Q: What does PET-OMat-S (machine-learned potential) give for monoclinic PtFe4Ni3 in C2, monoclinic (+4.5% uniaxial strain along [100])?
A: The strain-induced change in total energy is 13.53 meV atom⁻¹ and the σ (uniaxial, tension positive) is 7.241 GPa.

Task: estimate the optB88-vdW result for Nb3Cr2 in I4/mmm (remark: doubtful: it includes the strain energy of another functional's geometry).
Answer: formation energy per atom 0.06 eV/atom

Q: What does DFT (PBEsol) give for tetragonal Mg4RuAg3 in P4/mmm, tetragonal?
A: The elastic stiffness constant C33 is 104.9 GPa, the elastic stiffness constant C44 is 60.36 GPa and the Poisson's ratio (Voigt–Reuss–Hill average) is 0.324.

Task: estimate the r²SCAN+SOC result for V2WCr2 in R-3m.
Answer: density of states within about 0.2 eV of the Fermi energy 0.565 states/eV per atom

Q: What does DFT-LDA give for monoclinic Hg2SnBi5 in Cm, monoclinic (remark: doubtful: it relaxed to a cell whose proportions differ from the given one's by over 8%)?
A: The formation energy per atom is -0.01 eV/atom.

Task: estimate the MACE-MPA-0 (machine-learned potential) result for Ti3Co3Si2Ge in P-6.
Answer: elastic stiffness constant C44 117.0 GPa, Poisson's ratio (Voigt–Reuss–Hill average) 0.322, speed of sound (longitudinal, polycrystalline) 6.765 km/s, speed of sound (shear waves, polycrystal) 3.464 km/s and Debye temperature from elastic constants 488.5 K

When Ni3Si (Pm-3m) is measured, the band gap is 0 eV (metallic, no gap).
Task: estimate the PBEsol+SOC result for cubic Ni3Si in Fm-3m, cubic.
Answer: computed bandgap energy 0.00 eV

Task: estimate the LAK result for tetragonal Co4RhAl5 in P4/mmm, tetragonal.
Answer: computed bandgap energy 0.00 eV